Within r²SCAN+rVV10, the (010) facet of intermetallic CaMgNi2In4 [Amm2] (6.3 Å thick film) is found to have a work function φ of 3.90 eV.
The (110) facet of intermetallic Ti4IrCu [P4/mmm] (6.4 Å thick film) was studied in HSE06, where its work function φ equals 4.04 eV.
Within MS1, a film with its surfaces parallel to the (110) planes of intermetallic Mg4In3Ga2 (~8 Å thick, indexed on the ordered crystal's axes, outermost In replaced by Cd) is found to have a work function φ of 3.71 eV.
The (100) surface of Rh2AgSn2 [P4/mbm] (11.3 Å film) was studied in PBEsol, where its work function φ equals 4.54 eV.
Within r²SCAN+rVV10, the (010) facet of intermetallic SrPdNiAl5 [Imm2] (10.8 Å thick film) is found to have a work function φ of 3.99 eV.
Within r2SCAN, the (11-20) surface of Ge3Si2C [P3m1] (5.5 Å film) is found to have a work function φ of 4.80 eV.
The (11-20) facet of intermetallic Y3AuZn2 [P-3m1] (5.0 Å thick film) was studied in HSE06, where its work function φ equals 3.44 eV.
Within r2SCAN, the (110) facet of intermetallic Mn3Co [Fm-3m] (6.0 Å thick film) is found to have a work function φ of 4.27 eV.